DFT results

Task: estimate the r²SCAN result for interfacial N at coincident Mo(110)/Ti(0001) (A = 1.05 nm² per solute, coincidence lattice of 15:14 surface meshes, azimuthal rotation 0.4°, Ti strained by 1.4% and -0.6%) (remark: not checked against measurements; an idealized interface, with no sites tried inside the Ti; the partner has distorted; the host has moments that may be an artifact).
Answer: free-surface segregation energy from an interstitial site in bulk Mo (negative if bound) (solute on the Ti fracture surface) -3.61 eV